Crystal & Case & Functional & Electronic DOS in a window of about ±0.2 eV centered on the Fermi energy [states/eV per atom] \\
\hline
NiH & film, in (001) orientation,, about 11 Å thick, with Li for the outermost Ni & GGA-PBEsol & 0.367 \\